Simulation summary

Q: What does DFT-r2SCAN give for RhGa2Al6 (P-62m)?
A: The bulk modulus K is 89 GPa.

Q: What does DFT-PBEsol give for As3 Mg4 Rb1 (P4/mmm, tetragonal)?
A: The bulk modulus K is 28 GPa.

Task: estimate the MACE-MPA-0 (machine-learned potential) result for Cd1 Mg1 O4 Zn2 (Pm, monoclinic).
Answer: bulk modulus K 107 GPa

Q: What does DFT-HSE06 give for C1 Lu2 (R-3m, rhombohedral)?
A: The bulk modulus K is 79 GPa.

Task: estimate the DFT-PBEsol result for Ba2 In1 O1 Sr1 (P4/mmm, tetragonal).
Answer: bulk modulus K 38 GPa

Task: estimate the MACE-MPA-0 (machine-learned potential) result for Cl3 Cs1 Ga1 (Pm-3m, cubic).
Answer: bulk modulus K 32 GPa

Q: What does DFT-HSE06 give for S1 V2 Zr1 (Cmcm, orthorhombic) (on the lattice of ZrTi2S)?
A: The bulk modulus K is 110 GPa.

Task: estimate the MACE-MPA-0 (machine-learned potential) result for Cu1 Ni3 (Pmmn, orthorhombic).
Answer: bulk modulus K 164 GPa